With r2SCAN with HSE06's shift, we obtain for glassy ZnO-GeO2-SnO2 (29 mol% GeO2 and 25 mol% SnO2, balance ZnO) (remark: a learned potential made the glass) a n at 633 nm of 1.958. With r2SCAN with HSE06's shift, we obtain for glassy As19Ge38Se43 (remark: a learned potential made the glass; this method failed a lab check: Tauc gap, between like materials) a calculated Tauc optical gap of 0.960 eV. With r²SCAN, we obtain for glassy Al0.66Si0.34OxNy (N/(N+O) = 0.16) (remark: a learned potential made the glass) a static k value of 7.22. Calculations on amorphous Si5Se95 with r2SCAN with HSE06's shift (remark: a learned potential made the glass) yield a n at 1550 nm of 2.550. With r²SCAN, we obtain for glassy SiO2-Y2O3 (25.8 mol% Y2O3, balance SiO2) (remark: a learned potential made the glass) a formation energy of -3.283 eV atom⁻¹. With r2SCAN+rVV10, we obtain for amorphous H43Si41N9B7 at 1.956 g/cm³ (remark: a learned potential made the glass) a Young's modulus E of 65.5 GPa, a mean coordination number of 3.93, an average bond distance of 2.110 Å, a formation energy of -0.0335 eV atom⁻¹ and a hydrostatic pressure of 2.8 GPa. With r²SCAN, we obtain for glassy SiO2-TiO2-Al2O3-B2O3 (26.4 mol% TiO2, 12.1 mol% Al2O3 and 2.9 mol% B2O3, balance SiO2) (remark: a learned potential made the glass) a static k value of 5.96. Calculations on amorphous Hf91La9 oxynitride with 48% N with r2SCAN with HSE06's shift (remark: a learned potential made the glass) yield a calculated Tauc optical gap of 3.14 eV and a n at 633 nm of 2.467. With r2SCAN+rVV10, we obtain for glassy SiO2-Na2O-P2O5-BaO (14.7 mol% Na2O, 13.5 mol% P2O5 and 7.7 mol% BaO, balance SiO2) (remark: a learned potential made the glass) a ρ of 2.600 g cm⁻³, a Young's modulus E of 44.2 GPa, a cation coordination number (mean) of 4.40, an average bond distance of 1.915 Å and a formation energy of -2.77 eV atom⁻¹. Calculations on glassy Ta2O5/BaO-doped TiO2 (10.5 mol% Ta2O5 and 7.7 mol% BaO) with r2SCAN+rVV10 (remark: a learned potential made the glass) yield a ρ of 5.020 g cm⁻³, a Young's modulus E of 114 GPa, a cation coordination number (mean) of 5.95, an average bond distance of 2.049 Å and a formation energy of -3.27 eV atom⁻¹. Calculations on glassy Ge5Sb42Te53 with r2SCAN with HSE06's shift (remark: a learned potential made the glass) yield a n at 1550 nm of 5.140. Calculations on glassy Si0.58Al0.33Sr0.09OxNy (N/(N+O) = 0.27) with r²SCAN (remark: a learned potential made the glass) yield a static k value of 7.82. Calculations on amorphous B67Si18C15 at 2.630 g/cm³ with r2SCAN+rVV10 (remark: a learned potential made the glass) yield a Young's modulus E of 308 GPa, a mean coordination number of 5.12, an average bond distance of 1.838 Å, a formation energy of 0.284 eV atom⁻¹ and a hydrostatic pressure of 0.78 GPa. With r2SCAN+rVV10, we obtain for glassy Si0.6Ca0.32Y0.08OxNy (N/(N+O) = 0.47) (remark: a learned potential made the glass) a ρ of 3.100 g cm⁻³, a Young's modulus E of 115 GPa, a cation coordination number (mean) of 4.85, an average bond distance of 2.066 Å and a formation energy of -2.29 eV atom⁻¹. Calculations on glassy Al0.76La0.24O1.5 with r2SCAN+rVV10 (remark: a learned potential made the glass) yield a ρ of 4.124 g cm⁻³, a Young's modulus E of 115 GPa, a cation coordination number (mean) of 5.08, an average bond distance of 2.043 Å and a formation energy of -3.37 eV atom⁻¹. Calculations on amorphous Si42Nb32Ge26 oxide with r²SCAN (remark: a learned potential made the glass) yield a static k value of 7.29. Calculations on glassy Si–B (70 at.% Si and 30 at.% B, mass density 2.232 g cm⁻³) with r2SCAN+rVV10 (remark: a learned potential made the glass) yield a Young's modulus E of 128 GPa, a mean coordination number of 4.42, an average bond distance of 2.173 Å, a formation energy of 0.311 eV atom⁻¹ and a hydrostatic pressure of -3.5 GPa. With r²SCAN, we obtain for amorphous Hf57La23W20 oxide (remark: a learned potential made the glass) a static k value of 18.0. With r²SCAN, we obtain for glassy SiO2-Al2O3-SrO (28.9 mol% SrO and 20.5 mol% Al2O3, balance SiO2) (remark: a learned potential made the glass) a static k value of 7.21. With r2SCAN with HSE06's shift, we obtain for glassy TiO2-HfO2-La2O3 (28.9 mol% HfO2 and 3.1 mol% La2O3, balance TiO2) (remark: a learned potential made the glass) a calculated Tauc optical gap of 4.17 eV and a n at 633 nm of 2.268. With r²SCAN, we obtain for amorphous Al oxynitride with 30% N (remark: a learned potential made the glass) a static k value of 8.95. With r²SCAN, we obtain for glassy Ta2O5-SiO2-TiO2-HfO2 (26.8 mol% SiO2, 22.5 mol% TiO2 and 9.9 mol% HfO2, balance Ta2O5) (remark: a learned potential made the glass) a static k value of 15.3. Calculations on amorphous As31Ge18Te41.8Se9.2 with a learned potential yield a ρ of 5.020 g cm⁻³, a number density of atoms of 31.19 atoms/nm³ and a mean coordination number of 2.729. With r2SCAN+rVV10, we obtain for glassy TiO2-Y2O3-ZrO2-SiO2 (29.2 mol% ZrO2, 19.9 mol% SiO2 and 17 mol% Y2O3, balance TiO2) (remark: a learned potential made the glass) a ρ of 4.502 g cm⁻³, a Young's modulus E of 117 GPa, a cation coordination number (mean) of 5.91, an average bond distance of 2.093 Å and a formation energy of -3.51 eV atom⁻¹. Calculations on glassy In2O3-GeO2-WO3-Ga2O3 (37.1 mol% In2O3, 18.6 mol% WO3 and 5.7 mol% Ga2O3, balance GeO2) with r2SCAN+rVV10 (remark: a learned potential made the glass) yield a ρ of 6.068 g cm⁻³, a Young's modulus E of 85.2 GPa, a cation coordination number (mean) of 5.19, an average bond distance of 2.009 Å and a formation energy of -1.88 eV atom⁻¹. With r²SCAN, we obtain for glassy Ti0.54Hf0.24Zr0.17Si0.05O2 (remark: a learned potential made the glass) a static k value of 23.6. With r2SCAN with HSE06's shift, we obtain for glassy Si0.84Mg0.1P0.06O1.93 (remark: a learned potential made the glass) a calculated Tauc optical gap of 7.13 eV and a n at 633 nm of 1.479. Calculations on amorphous Al76Y24 oxide with r2SCAN with HSE06's shift (remark: a learned potential made the glass) yield a calculated Tauc optical gap of 5.83 eV and a n at 633 nm of 1.761. Calculations on amorphous Si56Mg32Ba12 oxide with r²SCAN (remark: a learned potential made the glass) yield a static k value of 7.33. Calculations on glassy SiO2-B2O3-Al2O3-TiO2 (18.3 mol% TiO2, 12.8 mol% B2O3 and 9.1 mol% Al2O3, balance SiO2) with r2SCAN+rVV10 (remark: a learned potential made the glass) yield a ρ of 2.464 g cm⁻³, a Young's modulus E of 67.7 GPa, a cation coordination number (mean) of 3.92, an average bond distance of 1.644 Å and a formation energy of -2.94 eV atom⁻¹. With r2SCAN+rVV10, we obtain for amorphous Si61N25C14 at 2.462 g/cm³ (remark: a learned potential made the glass) a Young's modulus E of 164 GPa, an average bond distance of 1.988 Å, a formation energy of -0.249 eV atom⁻¹ and a hydrostatic pressure of -5.4 GPa. With r²SCAN, we obtain for amorphous Si93Zr7 oxynitride with 75% N (remark: a learned potential made the glass) a static k value of 8.70.